DFT results

Calculations on trigonal ordered Sn$_{0.25}$Si$_{0.25}$Ge$_{0.5}$ (P3m1) (+3% equibiaxial strain in (0001)) with rVV10 yield an electronic DOS g(E$_F$) of 0.105 states/eV per atom, an E(ε) − E(0) of 17.49 meV/atom and an average in-plane normal stress (+ tensile, − compressive) of 3.313 GPa.
Calculations on bcc titanium with PBE yield an electronic DOS g(E$_F$) of 2.207 states/eV per atom and an average band velocity magnitude at E$_F$ of 2.957 10⁵ m/s.
With LDA, we obtain for cubic ordered Sn$_{0.375}$Ge$_{0.625}$ (P-43m) an electronic DOS g(E$_F$) of 0.034 states/eV per atom.
With PBE+D3(BJ), we obtain for trigonal SnReS$_2$Se$_2$ (P3m1) (uniaxial [11-20] strain of -1%) an electronic DOS g(E$_F$) of 0.482 states/eV per atom, an E(ε) − E(0) of 0.177 meV/atom and a uniaxial stress (+ tensile, − compressive) of -0.539 GPa.